Calculated properties

α-quartz SiO2(10-10) with 7.6 vicinal silanols per nm², etch step (*O)3Si(OH) + HF(g) + H2O(g) → (*O)2SiF(OH) + *OH + H2O(g) (HF breaking the Si-O back bond, with H2O as the proton's relay), 1.31 nm² cell by transition-state theory on rev-vdW-DF2//r²SCAN+rVV10 (remark: r2SCAN+rVV10 missed its lab check on barriers; a higher saddle may lie on the way) -> log10 of the rate constant of crossing the barrier in s⁻¹ (from the adsorbed state, 25 °C) -20.8, log10 of the rate constant of crossing the barrier in s⁻¹ (from the adsorbed state, 250 °C) -6.7, log10 of the rate constant of crossing the barrier in s⁻¹ (from the adsorbed state, 600 °C) 0.9